{"compound": "tetragonal Cl1 K2 O1 Rb1", "space_group": "P4/mbm", "method": "RS-DDH", "onset of strong absorption (10 per μm) [eV]": 6.115, "reflectance at 589 nm [%]": 4.942, "refractive index at 589 nm": 1.572, "extinction coefficient at 589 nm": 0.000, "refractive index at 193 nm": 1.718, "extinction coefficient at 193 nm": 0.272}